Simulation summary

crystal; system; method; remark; result
bare Ru(0001); "reaction [C2H5O]* + HfCl4 → Cl* + [C2H5O]HfCl3* at a full inhibitor layer of ethanol (bound by EtOH → C2H5O* + ½ H2; 5.7 per nm²), less one molecule per cell,, 1.57 nm² cell"; optB88-vdW//r²SCAN+rVV10; "not checked against measurements; an unconfirmed saddle"; saddle-point energy relative to the isolated reactants -2.56 eV
amorphous SiO₂ with 4.1 OH per 100 Å² of surface; "reaction O-H* + MoOCl4 → O-MoOCl3* + HCl at a full inhibitor layer of trimethoxy(propyl)silane (bound by Si(nPr)(OMe)3 + H* → SiC5H13O2* + CH4O; 2.8 per nm²), less one molecule per cell,, cell footprint 1.45 nm²"; rev-vdW-DF2//r²SCAN+rVV10; "not checked against measurements; one patch of a glass that a learned potential made; the slab has a lower form"; "saddle-point energy relative to the isolated reactants -0.06 eV; barrier height measured from the adsorbed state 0.80 eV; inhibitor-induced shift in transition-state energy (inhibited minus uninhibited surface, each at its best site) 0.22 eV; energy of the adsorbed products relative to the separated reactants -0.38 eV; reaction energy from the separated reactants to the separated products 0.27 eV"
clean tungsten (110) surface; "reaction MoO2(acac)2 → C10H13MoO6* + H* (by C-H scission; MoO2(acac)2 = bis(acetylacetonato)dioxomolybdenum) at a full inhibitor layer of aniline (bound by aniline → C6H6N* + ½ H2; 2.0 per nm²), cell footprint 1.48 nm²"; optB88-vdW//r²SCAN+rVV10; not checked against measurements; "saddle-point energy relative to the isolated reactants -2.35 eV; barrier height measured from the adsorbed state 1.83 eV; inhibitor-induced shift in transition-state energy (inhibited minus uninhibited surface, each at its best site) 2.83 eV; energy of the adsorbed products relative to the separated reactants -3.63 eV"
amorphous Si₃N₄ film surface with NH₂ and NH site densities of 4.3 and 4.3 nm⁻², respectively; "reaction N-H* + MoCl5 → N-MoCl4* + HCl at a full inhibitor layer of dichlorodimethylsilane (bound by SiMe2Cl2 + H* → SiC2H6Cl* + HCl; 2.6 per nm²), cell footprint 1.16 nm²"; r²SCAN+rVV10; "not checked against measurements; from a constrained structure, not a true saddle; its edge-sharing tetrahedra may be unusually reactive; one patch of a glass that a learned potential made; the slab has a lower form"; "saddle-point energy relative to the isolated reactants 0.18 eV; inhibitor-induced shift in transition-state energy (inhibited minus uninhibited surface, each at its best site) 1.18 eV"